At the DFT (PBEsol) level, SrGa₂ in P6/mmm shows a N(E) within ~0.2 eV of EF of 0.451 states/eV per atom, an average vF of 5.295 10⁵ m/s, a direction-averaged ωp of 3.899 eV, an ωp (basal plane) of 4.329 eV, a c-axis Drude plasma frequency of 2.850 eV and a product of resistivity and electron mean free path, averaged over directions of 19.63 10⁻¹⁶ Ω m².
At the DFT (PBEsol) level, AuCuIn in F4̄3m (lattice parameters set to AuAgIn values) shows a N(E) within ~0.2 eV of EF of 0.428 states/eV per atom, an average vF of 10.18 10⁵ m/s, a C11 of 54.74 GPa, a C12 of 56.49 GPa, a C44 of 2.84 GPa and a direction-averaged ωp of 7.653 eV.
According to DFT (PBEsol), Fe₂ZrSi₂ in I4/mmm has a N(E) within ~0.2 eV of EF of 0.762 states/eV per atom, an isotropic shear modulus μ (Hill approximation) of 94.13 GPa, a modulus of elasticity (Hill average) of 243.8 GPa, a C11 of 300.6 GPa, a C12 of 133.5 GPa and a C13 of 156.2 GPa.
At the DFT (r2SCAN) level, Ti₂AlN MAX phase shows a N(E) within ~0.2 eV of EF of 0.448 states/eV per atom.